{"compound": "CuAu-ordered In0.5Ga0.5P", "space_group": "P-4m2, No. 115", "method": "WC", "remark": "doubtful: it includes the strain energy of another functional's geometry", "energy of mixing from InP and GaP in the F-43m structure [meV/atom]": 24.30}
{"compound": "luzonite-type In0.25Ga0.75P", "space_group": "P-43m, No. 215", "method": "PBE+D3", "remark": "doubtful: it includes the strain energy of another functional's geometry", "energy of mixing from InP and GaP in the F-43m structure [meV/atom]": 15.84}